CrMn2Co (space group Fm-3m, #225) by r2SCAN meta-GGA => shear modulus of elasticity 79.7 GPa, E-modulus 194 GPa, ν 0.21, calculated density 7.22 g/cm3, modulus of hydrostatic compression 113 GPa, universal elastic anisotropy index 1.4
Zr2AgAl2 (space group P4/mbm) by r2SCAN meta-GGA => shear modulus of elasticity 74.4 GPa, E-modulus 183 GPa, ν 0.23, calculated density 5.99 g/cm3, modulus of hydrostatic compression 113 GPa, universal elastic anisotropy index 0.53
Y3Mg4Au4 (space group Immm, #71) by r2SCAN meta-GGA => shear modulus of elasticity 18.6 GPa, E-modulus 51.3 GPa, ν 0.38, calculated density 7.81 g/cm3, modulus of hydrostatic compression 72.1 GPa, universal elastic anisotropy index 2.3
ScTi2InN (space group P4/mmm) by r2SCAN meta-GGA => shear modulus of elasticity 76.4 GPa, E-modulus 193 GPa, ν 0.26, calculated density 5.70 g/cm3, modulus of hydrostatic compression 135 GPa, universal elastic anisotropy index 0.29
Ag2AlGeTe4 (space group Pmn21) by r2SCAN+rVV10 => shear modulus of elasticity 12.1 GPa, E-modulus 33.3 GPa, ν 0.37, calculated density 5.52 g/cm3, modulus of hydrostatic compression 43.6 GPa, universal elastic anisotropy index 0.23
EuRu2Si2 (space group I4/mmm, #139) by r2SCAN meta-GGA => shear modulus of elasticity 76.0 GPa, E-modulus 186 GPa, ν 0.22, calculated density 7.84 g/cm3, modulus of hydrostatic compression 107 GPa, universal elastic anisotropy index 0.45
Pt4CuZn5 (space group P4/mmm, #123) by r2SCAN meta-GGA => shear modulus of elasticity 60.9 GPa, E-modulus 164 GPa, ν 0.35, calculated density 14 g/cm3, modulus of hydrostatic compression 178 GPa, universal elastic anisotropy index 1.8
AgMg2GaSe4 (space group I-42m, #121) by r2SCAN+rVV10 => shear modulus of elasticity 17.0 GPa, E-modulus 46.3 GPa, ν 0.36, calculated density 4.45 g/cm3, modulus of hydrostatic compression 54.9 GPa, universal elastic anisotropy index 1.1